Computed values

LAK on r2SCAN geometries run on amorphous multicomponent oxide with In, Ga and Zn cations in a mole ratio of 2:1:2, In atom (neighbours O at 2.17, 2.23, 2.23, 2.26, 2.27, 2.28 and 2.42 Å; nearest metal Ga at 3.07 Å; 4.16 Å from the defect) at an O vacancy (charge +1; the missing O was bonded to 1 In, 1 Ga and 1 Zn; nearest metals Zn at 1.8 Å, In at 1.9 Å, Ga at 2.4 Å, Zn at 3.0 Å and In at 3.3 Å) (remark: not checked against measurements; a learned potential made the glass; the isotropic part lacks core polarization; this form is never the stable one in HSE06) finished: a_iso(¹¹⁵In) = 42.3 MHz, weakest principal hyperfine coupling to the indium-115 nucleus = 41.1 MHz, middle eigenvalue of the In-115 hyperfine matrix (ordered by magnitude) = 41.2 MHz, ¹¹⁵In HFCC (largest-magnitude principal component) = 44.7 MHz
LAK on r2SCAN geometries run on amorphous multicomponent oxide with In, Ga and Zn cations in a mole ratio of 3:1:1, Ga atom (bonded to 4 O; 2.58 Å from the defect) at interstitial H (charge -1; as H on metal; nearest metals In at 1.8 Å, In at 2.2 Å, Ga at 2.6 Å, In at 2.8 Å and In at 3.4 Å) (remark: such values missed their lab check; a learned potential made the glass; usually not the lowest form at this charge; includes a lasting rearrangement of the glass) finished: C_Q (e²qQ/h) of ⁷¹Ga = 15.6 MHz
scalar-relativistic r2SCAN run on isolated Sr⁰–Hg⁰ atom pair, lowest electronic state found, head-on collision, vs. center-of-mass energy (remark: not checked against measurements) finished: distance of closest approach at 1000 eV = 0.724 Å, distance of closest approach at 3000 eV = 0.526 Å
HSE06 run on wurtzite GaN, Zn-on-Ga substitution (Zn_Ga) (remark: the host's gap may be too narrow; not checked against measurements) finished: (-/0) CTL above the VBM = 0.30 eV, (-/0) CTL below the CBM = 2.91 eV [experiment: GaN (P63mc): defect level above the valence band 370 meV (for Zn, acceptor); GaN (wurtzite, P63mc): defect level above the valence band 340 meV (for Zn, acceptor, Ga site, approximate)]
ωB97M-V//ωB97X-D3(BJ) run on gaseous ZrClI, name: chloroiodozirconium (remark: not checked against measurements; probably a little low, as the bonds to iodine come out too short) finished: vertical first electron affinity = 1.49 eV
transition-state theory on rev-vdW-DF2//r2SCAN+rVV10 run on a-Si3N4 with 4.3 F/nm² and 4.3 NH/nm², reaction F* + MoCl5 → Cl* + MoFCl4, A = 1.16 nm², P = 10 Pa (remark: this method missed its lab check on sticking probabilities; a lower path may exist; its edge-sharing tetrahedra may be unusually reactive; one patch of a glass that a learned potential made; the slab has a lower form; with estimated vibrations) finished: log k (base 10, k in s⁻¹) for the surface reaction from the adsorbed state at 250 °C = 0.5
r2SCAN+rVV10 run on Ni_2 cluster on the clean α-Al2O3(0001) surface, lowest-energy structure lying parallel to the surface (remark: the flat form isn't level) finished: minimum Ni-Ni interatomic distance in the cluster = 2.19 Å, shortest bond length to surface O = 1.99 Å, total Bader charge of the cluster = -0.02 e, cluster-projected net spin moment, Hirshfeld scheme = 2.0 μB, metal–support adhesion energy of the whole cluster, with the free cluster held in its adsorbed shape (positive if bound) = 3.35 eV
BEEF-vdW on rescaled rev-vdW-DF2 geometries run on Ni/Si-terminated NiSi(010) with one Ni atom 3.3 Å below the surface replaced by Cl, shortest axis b, longest axis c (remark: the same calculation in rev-vdW-DF2 missed its lab check on pure metals; metastable, as a structure with a displaced host atom lies lower) finished: E_sub (Cl from HCl(g) − ½ H2(g), Ni to FM bulk Ni) = 5.11 eV, segregation energy ΔE_seg referenced to a like site 5.0 Å beneath the surface (negative values favour this site) = -0.28 eV
r2SCAN with semicore states run on indium zinc oxide (amorphous, 1 In per 1 Zn), In atom (bonded to 6 O at 2.12 to 2.30 Å), non-defective cell, melt-quench realization 4 (remark: such values missed their lab check, which had only other elements; a learned potential made the glass) finished: nuclear quadrupole interaction constant C_Q(¹¹⁵In) = -153 MHz
r2SCAN run on Al2Y (space group Fd-3m), Al-Y divacancy (remark: not checked against measurements) finished: binding energy E_b (Al vacancy and Y vacancy, isolated defects minus complex) = 0.29 eV
scalar-relativistic r2SCAN run on isolated In⁰–Os⁰ atom pair, lowest state identified, spin-unrestricted SCF finished: twice the total spin projection (2S_z) at 0.4 Å = 3, twice the total spin projection (2S_z) at 0.5 Å = 3, twice the total spin projection (2S_z) at 0.6 Å = 1, twice the total spin projection (2S_z) at 0.7 Å = 1, twice the total spin projection (2S_z) at 0.8 Å = 1, twice the total spin projection (2S_z) at 0.9 Å = 1
B2GP-PLYP-D3(BJ)//ωB97X-D3(BJ) run on loss of I⁻ from AlHI on gas-phase electron attachment to leave neutral AlH (remark: not checked against measurements) finished: thermochemical reaction threshold ΔE(0 K) = -0.66 eV